Simulation summary

[r2SCAN+rVV10] α-cristobalite SiO2(101) with 4.9 single silanols per nm², reaction O-ZnCl* + Sb(SiMe3)3 → O-Zn(Sb(SiMe3)2)* + SiMe3Cl (ligand swap with a co-reactant; following O-H* + ZnCl2 → O-ZnCl* + HCl; the grafted Zn is bonded to one O and one OH of the surface), 1.63 nm² cell: Zn-Sb distance at the transition state (a bond that the reaction forms) = 2.49 Å, Si-Cl distance at the transition state (a bond that the reaction forms) = 2.44 Å, Sb-Si distance at the transition state (a bond that the reaction breaks) = 3.06 Å, Zn-Cl distance at the transition state (a bond that the reaction breaks) = 2.62 Å, lower bound on the transition state's imaginary frequency = 113 cm-1